Computed values

We ran r2SCAN+rVV10 on CsSbS₂ [C2/c, monoclinic] and found that its computed band gap is 1.97 eV. We ran r2SCAN+U+rVV10 on Mn(OH)F [P-3m1] and found that its bulk modulus K is 49 GPa.